Calculated properties

HSE06 on r²SCAN+rVV10 geometries gives an α-In2Se3-type monolayer of GaInSe2Te (Se-Ga-Te-In-Se from the bottom) (the polar form is the one with its fourfold metal below, uniform polarization reversal at fixed lattice) (remark: not checked against measurements; rough, as the gap is nearly or fully closed; not at this method's own saddle) a switching barrier (from the polar form) of 250.35 meV per 5-atom cell.

DFT-LDA predicts that Ga2S2Se monolayer, α-In2Se3 structure, sulfur-gallium-selenium-gallium-sulfur from the bottom (uniform polarization switching, lattice not relaxed along the path) (remark: not checked against measurements; the gap closes away from the polar form, so it's sensitive to the k-mesh) has a switching barrier of 62.82 meV per 5-atom cell.

r²SCAN+rVV10 predicts that an α-In2Se3-type In2S2Se monolayer ordered S-In-S-In-Se upward (uniform P reversal, clamped lattice, polar form defined by the fourfold metal at the bottom) (remark: not checked against measurements) has a switching barrier (from the polar form) of 36.99 meV per 5-atom cell and a switching barrier (back from the reversed form) of 38.00 meV per 5-atom cell.

DFT (r2SCAN) gives an α-In2Se3-type single layer of GaInSSe2 whose five atomic planes run Se, Ga, S, In, Se from the bottom up (uniform P reversal, clamped lattice, polar form defined by the fourfold metal at the bottom) (remark: not checked against measurements; just the reversed form's energy, as that has little or no well) a switching barrier (from the polar form) of 606.25 meV per 5-atom cell and a switching barrier (back from the reversed form) of 0.00 meV per 5-atom cell.